Simulation summary

triclinic Al2SnSi3O11 in P1, triclinic / SevenNet-0+D3(BJ) (machine-learned potential) / K_0 57 GPa
tetragonal SrYGa4 in I-4m2, tetragonal / DFT (PBEsol) / K_0 64 GPa
rhombohedral K3Au3P2 in R-3m, rhombohedral / DFT (PBEsol) / K_0 27 GPa
trigonal TaNb2VN4 in P3m1, trigonal / PET-MAD-S 1.6 (machine-learned potential) / K_0 283 GPa
orthorhombic HfV2AlIn3 in Fmm2, orthorhombic / DFT (PBEsol) / K_0 121 GPa
rhombohedral HgIn4As4Se in R3m, rhombohedral / PET-MAD-S 1.6 (machine-learned potential) / K_0 54 GPa
hexagonal Ba3Sr3As4P2 in P-62m, hexagonal / DFT (PBEsol) / K_0 42 GPa
tetragonal Zr4PdHg in P4/mmm, tetragonal / hybrid DFT (HSE06) / K_0 119 GPa